A two-dimensional structure of NbSiSe (P4/nmm) (3-layer-thick film) was studied in r²SCAN, where its electronic DOS in a window of about ±0.2 eV centered on the Fermi energy equals 0.384 states/eV per atom.

A (10-10)-oriented slab of YRhZn (≈12-Å-thick layer with the outermost Rh substituted by Co, indices in the ordered crystal's lattice basis) was studied in r²SCAN, where its electronic DOS in a window of about ±0.2 eV centered on the Fermi energy equals 0.444 states/eV per atom.

a MgSc2N(11-20) slab (P63/mmc) (thickness t = 4.8 Å) was studied in GGA-PBEsol, where its electronic DOS in a window of about ±0.2 eV centered on the Fermi energy equals 1.243 states/eV per atom.

The (001) surface of TaNiB (Cmcm) (6.1 Å film) was studied in r²SCAN (remark: doubtful), where its electronic DOS in a window of about ±0.2 eV centered on the Fermi energy equals 0.729 states/eV per atom.

The (10-10) surface of AgGa3Al (P63mc) (10.2 Å film) was studied in WC (remark: doubtful), where its electronic DOS in a window of about ±0.2 eV centered on the Fermi energy equals 0.346 states/eV per atom.

Within r²SCAN+rVV10, the (101) surface of Al8Si (I4/mmm) (3.6 Å film) (remark: doubtful) is found to have an electronic DOS in a window of about ±0.2 eV centered on the Fermi energy of 0.647 states/eV per atom.

Within r²SCAN+rVV10, ScNi2Al2 (P4/nmm) is found to have an electronic DOS in a window of about ±0.2 eV centered on the Fermi energy of 0.582 states/eV per atom.

Within GGA-PBEsol, the (110) surface of Hf4VN4 (I4/m) (19.5 Å film) is found to have an electronic DOS in a window of about ±0.2 eV centered on the Fermi energy of 0.447 states/eV per atom.

The (110) surface of Ca2Mg3La (P4/mmm) (11.0 Å film) was studied in HSE, where its electronic DOS in a window of about ±0.2 eV centered on the Fermi energy equals 0.797 states/eV per atom.

a Cu8Sb(100) slab (I4/mmm) (thickness t = 7.8 Å) was studied in r²SCAN, where its electronic DOS in a window of about ±0.2 eV centered on the Fermi energy equals 0.189 states/eV per atom.

Within GGA-PBEsol, a Ca3Zn2Ga(11-20) slab (P-3m1) (thickness t = 7.7 Å) is found to have an electronic DOS in a window of about ±0.2 eV centered on the Fermi energy of 0.798 states/eV per atom.

Within GGA-PBEsol, Mg4Pt2GaSi (P-6m2) is found to have an electronic DOS in a window of about ±0.2 eV centered on the Fermi energy of 0.163 states/eV per atom, a GH of 61.64 GPa, an E_VRH of 153.9 GPa, an elastic stiffness constant C11 of 220.0 GPa, an elastic stiffness constant C12 of 106.1 GPa and an elastic stiffness constant C13 of 33.55 GPa.

Within GGA-PBEsol, a LaYZn2In2(11-20) slab (P-3m1) (thickness t = 4.6 Å) is found to have an electronic DOS in a window of about ±0.2 eV centered on the Fermi energy of 1.025 states/eV per atom.

A (10-10)-oriented slab of VMoSi (≈12-Å-thick layer with the outermost V substituted by Hf, indices in the ordered crystal's lattice basis) was studied in r²SCAN, where its electronic DOS in a window of about ±0.2 eV centered on the Fermi energy equals 0.542 states/eV per atom.

The (100) surface of Mg6AuGa (I4/mmm) (7.4 Å film) was studied in GGA-PBEsol, where its electronic DOS in a window of about ±0.2 eV centered on the Fermi energy equals 0.384 states/eV per atom.

Within r²SCAN, a TaPt(110) slab (Cmcm) (thickness t = 10.8 Å) is found to have an electronic DOS in a window of about ±0.2 eV centered on the Fermi energy of 0.857 states/eV per atom.